First-principles data

* Fe8Co2Si(001) surface in C2/m, monoclinic, 11.9 Å film: DFT (r2SCAN) avg. NN distance r_NN 2.418 Å, vertical distance between the film's topmost and bottommost nuclei 11.53 Å, shortest interatomic distance 2.371 Å
* ZrZnGa2 in P4/mmm, tetragonal: LDA (VWN) density of electronic states g(E) within roughly 0.4 eV on either side of the Fermi level 0.287 states/eV per atom
* ordered Cs2PbCl2I0.5Br1.5 in Amm2, orthorhombic: DFT (LDA) (remark: doubtful: it includes the strain energy of another functional's geometry) excess enthalpy over a mechanical mixture of I4/mmm Cs2PbCl2Br2 and I4/mmm Cs2PbCl2I2 2.139 meV per atom
* CaCu7O12 in Im-3, cubic, V_O^× center, 40-atom cell: DFT-PBEsol density of electronic states g(E) within roughly 0.4 eV on either side of the Fermi level 0.545 states/eV per atom
* LiPoO2Br(001) surface in P21/m, monoclinic, 14.3 Å film: hybrid DFT (HSE06) avg. NN distance r_NN 2.140 Å, vertical distance between the film's topmost and bottommost nuclei 13.03 Å, shortest interatomic distance 1.889 Å
* ordered Mg0.5Zn0.5La(110) surface in P4/mmm, tetragonal, 10.7 Å film: vdW-DF-cx density of electronic states g(E) within roughly 0.2 eV on either side of the Fermi level 0.959 states/eV per atom
* Zr2PtGe(010) surface in P21/m, monoclinic, 7.8 Å film: HISS+SOC calculated bandgap 0.00 eV
* CaHfO3 in R-3, (10-11) surface, 9.1 Å film: OFR2 electron affinity (EA) 1.40 eV